| crystal | symmetry | case | method | remark | result |
|---|---|---|---|---|---|
| SiHF$_3$ + H$_2$O$_2$ → H$_2$O + SiF$_3$(OH) (in water) | - | 1 mol dm⁻³ in pure water, undissociated forms, no explicit solvent | ωB97M-V/SMD//B3LYP-D4 | checked against only a few measurements | free-energy change ΔG from reactants to products at 25 °C -442.5 kJ mol⁻¹; electronic reaction energy ΔE -458.6 kJ mol⁻¹ |
| TiBr$_4$/Co(0001), clean surface | - | associative (non-dissociative) adsorption at 1.19 nm⁻² | vdW-DF2 | the same calculation in r2SCAN+rVV10 missed its lab check | electronic adsorption energy ΔE$_{ads}$, exothermic negative -1.43 eV |
| alpha-Al2O3 | R-3c | Ga on Al's site next to interstitial O, charge 0, atom: Ga with 6 O at 1.87 to 2.11 Å, part of the defect | PBEsol ΔSCF on r²SCAN geometries | such values missed their lab check, which had only other elements | ΔE$_B$(Ga 2p) relative to Ga_Al (q = 0) 0.14 eV |
| single interstitial Mo atom in a-InGaZnO$_4$ | - | charge q = +5, average of all cells | PBEsol on r²SCAN geometries | not checked against measurements; a learned potential made the glass; charge or spin leaves the guest in some cells; a saddle is unconfirmed; a lower path may be missing | E$_m$ for migration 10 Å away from the lowest-energy site 6.62 eV |
| bilayer of α-In2Se3 (fourfold side down) in AbBcA CaAbC stacking | - | stacking written from the bottom layer up, anion sites capitalized | LDA | not checked against measurements; rough, as the gap is nearly or fully closed; a layer's own planes slip at some shifts, so it may keep its form only by symmetry | VBM relative to the vacuum level above -6.485 eV; E$_{CBM}$ w.r.t. the vacuum above the top surface -6.564 eV |
| aqueous Ge(GeH$_3$)F$_2$–H + F⁻ reaction (Ge–H scission, cluster model of germanium) | - | 3 additional explicit H₂O, etchant at 1 mol L⁻¹, associative reaction path | LC-ωPBE-D3(BJ)/SMD//B3LYP-D4 | this method missed its lab check | ΔG(separated reactants → reactant complex) at 25 °C 36.6 kJ mol⁻¹; Gibbs free energy at 25 °C of adduct intermediate Int1 referenced to the infinitely separated reactants 11.3 kJ mol⁻¹; relative free energy of TS2 at 25 °C (Ge-O bond formation, separated reactants taken as zero) 75.0 kJ mol⁻¹; ΔG(IM2) relative to isolated reactants (adduct, T = 25 °C) 70.6 kJ mol⁻¹; Gibbs energy of the third transition state relative to the separated reactants (Ge-H breaks and 3 H transfers, 25 °C) 148.5 kJ/mol; ΔG of the product complex vs. separated reactants (25 °C) -14.3 kJ mol⁻¹ |
| hydroxylated monoclinic HfO2(-111), with 2.3 terminal OH and 2.3 bridging OH per nm² | - | N atom (in C9H24HfN3; bonded to 2 C and Hf, and to Hf of the surface; one of 2 alike) of the adsorbed product of the step O-H* + Hf(NEtMe)4 → O-Hf(NEtMe)3* + HNEtMe, coverage 0.76 per nm² | PBEsol ΔSCF on r²SCAN+rVV10 geometries | not checked against measurements; the product may have lower forms | change in N 1s binding energy from its value for N bonded to 2 C and one Hf in tetrakis(ethylmethylamido)hafnium(IV) vapour 0.18 eV |
| clean Si(001)-2×1, with its top three layers of Ge | - | reaction Ge2H6(g) → GeH3* + GeH3* (dissociative adsorption; the two halves go to facing atoms of two dimer rows) at whichever two nearby dimer atoms give the lowest path (bare Ge and bare Ge), 2.36 nm² cell | transition-state theory on r²SCAN+rVV10 | this method missed its lab check on barriers | log10 of the gas-surface reaction rate in s⁻¹ per free site at a reactant gas pressure of 1 Torr and 400 °C 0.6; log10 of the gas-surface reaction rate in s⁻¹ per free site at a reactant gas pressure of 1 Torr and 600 °C 0.9; log10 of the gas-surface reaction rate in s⁻¹ per free site at a reactant gas pressure of 1 Torr and 800 °C 1.1; log10 of the gas-surface reaction rate in s⁻¹ per free site at a reactant gas pressure of 1 Torr and 1000 °C 1.2; log10[k(400 °C)/s⁻¹], starting from the adsorbed state 7.1; log10[k(600 °C)/s⁻¹], starting from the adsorbed state 8.2 |
| normal Ga-O bond near the interface of a-Al$_2$O$_3$ on a-InGaZnO$_4$ | - | 2.3 Å into the amorphous InGaZnO4 from interface 1, total charge 0, reaction: among the atoms of Ga-O + H2, a step that breaks Ga-O, In-O, In-O, In-O, Zn-O, Zn-O, Zn-O, O-Al and H-H and forms In-O, In-O, Zn-O, Zn-H, Zn-O, O-H and O-Al | RPBE + transition-state theory with a kT/h prefactor | one path at one site in one model; a more direct path may be much lower; may include a change elsewhere in the stack; not checked against measurements | log10 of the ZPE-corrected forward rate constant in s⁻¹ at 125 °C 0.2; log10 of the ZPE-corrected forward rate constant in s⁻¹ at 400 °C 5.6 |
| Si-terminated C54-TiSi$_2$(111) with one Ti atom 4.7 Å below the surface replaced by Al | - | lattice constants ordered a < b < c | rev-vdW-DF2 | the clean surface is partly reconstructed | Al height above the topmost atoms of the clean surface -4.80 Å; off-site displacement of Al 0.12 Å; nearest Al–Si separation 2.54 Å; nearest Al–Ti separation 3.09 Å; net charge on aluminum (Bader partitioning) 1.55 e; maximum atomic displacement d$_{max}$ in the host 0.13 Å |
| In$_5$CoY | P4/mmm, #123 | DFT-r2SCAN optimised crystal structure | HSE06 + Boltzmann transport with a constant mean free path | the same calculation in r2SCAN missed its lab check | 295 K Hall concentration (unsigned, from the mean Hall coefficient) 12.0 ×10²² cm⁻³; Hall mobility per nanometre of carrier mean free path (T = 295 K) 0.276 cm² V⁻¹ s⁻¹ |
| two-atom system of uncharged F and Ni in free space | - | lowest electronic state found, unrestricted calculation | scalar-relativistic r²SCAN | - | N$_α$ − N$_β$ at R = 0.4 Å 1; N$_α$ − N$_β$ at R = 0.45 Å 1; N$_α$ − N$_β$ at R = 0.5 Å 1; N$_α$ − N$_β$ at R = 0.6 Å 1; N$_α$ − N$_β$ at R = 0.7 Å 1; N$_α$ − N$_β$ at R = 0.8 Å 1 |
| bare Cu(111) surface | - | Si atom (in ClSi; bonded to Cl, and to 3 Cu of the surface) of reacted SiCl2 (split into ClSi (on Cu) and Cl (on Cu)), at a coverage of 1.14/nm² | r²SCAN ΔSCF on r²SCAN+rVV10 geometries | its lab check passed, but had no case like this; other products may be lower | Si 2p3/2 XPS peak position on a Fermi-referenced binding-energy scale calibrated with one measured line 99.63 eV |
| a regular Hf-O bond near the interface of monoclinic HfO2(001) on amorphous SiO2 | - | 0.3 Å into the monoclinic HfO2 from interface 1, total charge 0, reaction: Hf-O + H2 → Hf-H + H-O | HSE06 + transition-state theory with a kT/h prefactor | one path at one site in one model; not checked against measurements | log10 of the ZPE-corrected forward rate constant in s⁻¹ at 125 °C -8.9; log10 of the ZPE-corrected forward rate constant in s⁻¹ at 400 °C 0.3; log10(k$_{rev}$/s⁻¹) with zero-point energy correction at 125 °C 6.9; log10(k$_{rev}$/s⁻¹) with zero-point energy correction at 400 °C 9.6 |
| a-InGaZnO$_4$ | - | O atom (neighbours Zn at 1.85 Å (which has 4 O), In at 2.01 Å (5 O), In at 2.08 Å (5 O)), pristine, quenched model 4, 1 eV broadening, energies calibrated against the measured ZnO peak | r²SCAN with a full core hole | such values missed their lab check; a learned potential made the glass | photon energy at which the O K-edge absorption cross section first reaches 0.25 Mb 531.55 eV; intensity-weighted mean energy of the O K-edge absorption (528–548 eV) 538.83 eV; X-ray absorption peak energy E$_p$ (O K edge, 1st of 3 peaks) 534.5 eV; E$_{peak}$ (O K-edge XAS, 2nd of 3 peaks) 537.7 eV; position of the 3rd of 3 oxygen K-edge X-ray absorption peaks 541.8 eV |
| reaction GeCl$_2$Br$_2$(g) → GeCl$_2$Br(g) + Br(g) | - | - | CCSD(T)//ωB97X-D3(BJ) | not checked against measurements | energy required to break the bond at T = 0 K 3.17 eV |
| two-atom system of uncharged Sn and Pb in free space | - | lowest-energy electronic solution found | scalar-relativistic r²SCAN | - | HOMO eigenvalue at an interatomic distance of 1.5 Å -6.03 eV; HOMO eigenvalue at an interatomic distance of 1.6 Å -5.85 eV; HOMO eigenvalue at an interatomic distance of 1.8 Å -5.53 eV; HOMO eigenvalue at an interatomic distance of 2 Å -5.26 eV; HOMO eigenvalue at an interatomic distance of 2.2 Å -4.89 eV; HOMO eigenvalue at an interatomic distance of 2.4 Å -4.62 eV |
| product complex for the gas-phase ligand-exchange reaction VOCl$_3$ + Zn(C$_2$H$_5$)$_2$ → VO(C$_2$H$_5$)Cl$_2$ + Zn(C$_2$H$_5$)Cl | - | singlet state | ωB97X-D3(BJ) | - | V-Cl internuclear distance for the bond broken in going from reactants to products 3.84 Å; V-Cl Mayer bond order (bond broken by the reaction) 0.03; Zn-C internuclear distance for the bond broken in going from reactants to products 4.26 Å; Zn-C Mayer bond order (bond broken by the reaction) 0.00; V-C bond distance (bond that forms during the reaction) 1.97 Å; Mayer bond index of the V-C bond that the reaction creates 1.14 |
| Ge-substituted Hf$_{0.5}$Zr$_{0.5}$O$_2$ with the tetragonal P42/nmc structure and an Ge cation fraction of 6.25% | - | fully relaxed, single Hf$_{15}$Zr$_{15}$Ge$_2$O$_{64}$ SQS | GGA-PBEsol | the same calculation in r2SCAN+rVV10 missed its lab check; the cell is held, and may deform if free; functionals disagree widely | direction-averaged clamped-strain static permittivity 53.5; smallest principal value of ε$_r$^S (static) 20.1; intermediate principal component of the static permittivity tensor (clamped) 60.7; highest principal static relative permittivity at constant strain 79.9 |
| aqueous-phase ligand substitution step [TiO(H$_2$O)$_5$]²⁺ + C$_2$H$_4$O$_2$ ⇄ [TiO(C$_2$H$_4$O$_2$)(H$_2$O)$_4$]²⁺ + H$_2$O | - | ligand, in any protonation state: acetate | PBE0-D3(BJ)/SMD//B3LYP-D4 with no outer waters | not checked against measurements, and ωB97M-V/SMD's mean absolute error on binding constants is 8.1 log units | decadic logarithm of K$_{eq}$ at 25 °C -2.7 |
| SiF$_2$I$_2$_ad → SiF$_2$I_ad + I_ad on PtSi (011) (Si-terminated, axes b < a < c) | - | - | optB88-vdW//rev-vdW-DF2 | the same calculation in rev-vdW-DF2 missed its lab check; the barrier may be too low, as DFT didn't follow the whole path | energy barrier for the surface reaction from the adsorbed initial state 0.26 eV; transition-state level on the energy profile, with the gas-phase reactant as zero -0.35 eV |
| aqueous dissociation ([TiO(C$_2$H$_2$O$_4$)(H$_2$O)$_4$]^2+ = [Ti(C$_2$O$_4$)(OH)(H$_2$O)$_3$]^+ + H$_2$O + H^+) | - | ligand, in any protonation state: oxalate | DLPNO-CCSD(T)/CBS//B3LYP-D4 plus ωB97M-V/SMD solvation with no outer waters and a literature proton hydration energy | the same calculation in ωB97M-V/SMD missed its lab check; the method's mean absolute error on like measurements is 4.4 log units | acidity constant pK_a at 25 °C -6.3 |
| amorphous oxide of In and Zn in the atomic ratio 2:1 | - | In atom (bonded to 6 O at 2.05 to 2.30 Å), defect-free, melt-quenched sample 2 | r²SCAN with semicore states | such values missed their lab check, which had only other elements; a learned potential made the glass | ¹¹⁵In quadrupolar coupling constant C_Q -188 MHz |
| gas-phase ion-pair process e + InOCl → InO⁺ + Cl⁻ + e with the cation as an ion–neutral complex | - | - | CCSD(T)//ωB97X-D3(BJ) | not checked against measurements | reaction threshold energy from thermochemistry at 0 K 8.62 eV |